Relaxed structures from a DFT study of the aqueous cleavage of the Si-O bond of Si(OH)3-OAs(OH)2 (a cluster model of arsenic-doped oxide) by OH⁻ with N(CH3)4⁺; 3 further explicit waters, its parts already together

They can include metastable forms and fragments. Learned potentials proposed many of the starting structures.

The reactants' complex (1 As, 4 C, 24 H, 1 N, 10 O and 1 Si atoms, singlet), relaxed in B3LYP-D4 in a continuum of water:
41
pbc="F F F"
O 1.274 -2.997 -1.606
As 1.579 -1.462 -0.903
O 1.399 -1.965 0.897
O -0.099 -0.686 -1.018
Si -1.655 -1.057 -1.332
O -2.14 -2.367 -0.457
O -2.626 0.186 -0.903
O -1.902 -1.267 -2.935
O 0.075 -2.793 -3.965
C 2.362 2.36 0.036
N 1.125 2.67 0.823
C 1.266 4.016 1.465
C -0.062 2.672 -0.093
C 0.936 1.628 1.884
O -2.458 0.633 1.789
O -1.104 -1.754 2.089
O -0.617 -4.537 -0.696
H -0.218 -3.682 -4.216
H 2.012 -1.419 1.417
H -1.637 -3.224 -0.572
H -2.632 0.413 0.062
H -1.225 -1.828 -3.401
H 0.578 -2.911 -3.101
H 2.483 3.127 -0.738
H 2.246 1.371 -0.421
H 3.22 2.366 0.719
H 0.354 4.226 2.037
H 2.138 3.997 2.129
H 1.403 4.765 0.676
H -0.156 1.676 -0.538
H -0.954 2.91 0.497
H 0.099 3.431 -0.867
H 0.035 1.874 2.457
H 1.818 1.631 2.536
H 0.822 0.653 1.399
H -1.923 -0.169 2.016
H -3.308 0.499 2.235
H -0.181 -1.773 1.742
H -1.615 -2.101 1.327
H -0.872 -5.123 -1.424
H 0.16 -3.99 -1.047

The products' complex (1 As, 4 C, 24 H, 1 N, 10 O and 1 Si atoms, singlet), relaxed in B3LYP-D4 in a continuum of water:
41
pbc="F F F"
O 0.929 1.648 -1.834
As -0.205 2.458 -2.987
O -1.569 2.806 -1.842
O -0.845 0.917 -3.727
Si -1.752 -0.857 -0.791
O -3.073 -1.375 -1.64
O -2.131 0.655 -0.176
O -1.625 -1.908 0.462
O -0.433 -0.672 -1.665
C 1.984 -0.092 1.017
N 1.405 0.658 2.18
C 0.477 -0.241 2.941
C 0.644 1.848 1.678
C 2.512 1.115 3.08
O -3.554 0.427 -3.698
O 0.66 -3.36 0.699
O 1.579 -2.337 -1.641
H 0.533 0.768 -1.578
H -1.776 2.041 -1.249
H -3.334 -0.78 -2.383
H -2.973 0.746 0.296
H -0.794 -2.44 0.562
H -0.716 0.185 -3.042
H 2.667 0.575 0.48
H 2.522 -0.967 1.401
H 1.166 -0.404 0.361
H -0.318 -0.573 2.264
H 1.049 -1.102 3.307
H 0.058 0.325 3.781
H 0.237 2.387 2.541
H -0.165 1.496 1.029
H 1.332 2.489 1.115
H 3.06 0.234 3.434
H 3.176 1.773 2.507
H 2.072 1.658 3.925
H -4.029 1.199 -3.356
H -2.616 0.729 -3.789
H 0.474 -4.307 0.609
H 1.076 -3.094 -0.163
H 0.792 -1.707 -1.703
H 1.503 -2.923 -2.408

An intermediate (1 As, 4 C, 24 H, 1 N, 10 O and 1 Si atoms, singlet), relaxed in B3LYP-D4 in a continuum of water:
41
pbc="F F F"
O 2.766 0.883 -1.411
As 2.973 1.919 0.118
O 3.023 3.473 -0.874
O 1.288 2.034 0.543
Si -0.295 2.408 -0.31
O -0.002 1.214 -1.474
O 0.23 3.96 -0.702
O -1.896 2.744 -0.941
O -1.042 2.013 1.161
C 1.169 -2.278 -0.387
N 0.566 -2.206 0.984
C 1.373 -1.272 1.835
C -0.84 -1.696 0.885
C 0.563 -3.572 1.599
O -1.558 -0.785 -2.443
O -3.424 0.621 1.48
O -3.66 0.72 -1.317
H 3.113 -0.007 -1.233
H 3.853 3.946 -0.696
H 0.931 0.916 -1.498
H 1.198 4.059 -0.642
H -1.857 3.194 -1.796
H -0.387 1.716 1.808
H 1.162 -1.273 -0.82
H 2.196 -2.648 -0.296
H 0.566 -2.96 -0.997
H 2.402 -1.647 1.884
H 0.927 -1.244 2.837
H 1.348 -0.277 1.379
H -0.817 -0.7 0.432
H -1.418 -2.385 0.259
H -1.264 -1.646 1.894
H 0.119 -3.502 2.599
H -0.03 -4.239 0.963
H 1.599 -3.926 1.665
H -0.976 -0.051 -2.114
H -1.55 -0.697 -3.407
H -3.647 0.513 0.53
H -2.581 1.127 1.435
H -3.073 0.057 -1.743
H -3.048 1.493 -1.191

An intermediate (1 As, 4 C, 24 H, 1 N, 10 O and 1 Si atoms, singlet), relaxed in B3LYP-D4 in a continuum of water:
41
pbc="F F F"
O 1.518 -2.699 -1.655
As 1.852 -1.174 -0.922
O 1.194 -1.601 0.784
O 0.386 -0.214 -1.469
Si -1.128 -0.299 -2.117
O -1.498 1.372 -2.078
O -1.241 -0.434 -3.778
O -2.42 -0.691 -1.113
O -0.932 -2.347 -2.189
C 2.042 1.973 1.604
N 0.727 2.646 1.348
C 0.487 3.688 2.397
C 0.757 3.294 -0.004
C -0.373 1.627 1.39
O -1.82 -4.057 -0.206
O -1.506 -1.757 1.323
O 0.847 -4.851 -0.236
H 0.057 -2.588 -2.046
H 1.551 -0.957 1.417
H -0.867 1.932 -2.549
H -1.121 -1.336 -4.105
H -1.889 -1.303 0.542
H -1.41 -2.885 -1.509
H 2.831 2.734 1.59
H 2.213 1.232 0.815
H 1.998 1.484 2.584
H 0.47 3.196 3.377
H 1.298 4.423 2.351
H -0.478 4.169 2.195
H 0.941 2.519 -0.756
H -0.213 3.774 -0.181
H 1.561 4.039 -0.015
H -1.326 2.137 1.21
H -0.371 1.155 2.379
H -0.185 0.885 0.61
H -0.916 -4.451 -0.193
H -1.775 -3.345 0.475
H -0.533 -1.702 1.164
H -2.952 0.089 -0.89
H 1.158 -4.057 -0.761
H 1.063 -5.62 -0.785
